(1 1 0)-oriented KAs2 surface [C2/m, #12], 13.7 Å thick layer by TM → calculated Eg^dir 0.778 eV
SnGe4Si [Cm, #8] by DFT (r2SCAN) → average distance d_avg from Ge to the 4 nearest atoms 2.488 angstrom
La2PdSn4 [Pm, #6] by hybrid DFT (HSE06) → calculated band gap Eg 0.0 eV
PdAl2 [Pnma], Ge substituting for Al (10-fold site), 1 in 16 by rev-vdW-DF2 (remark: doubtful: it includes the strain energy of another functional's geometry) → substitution energy 0.7 eV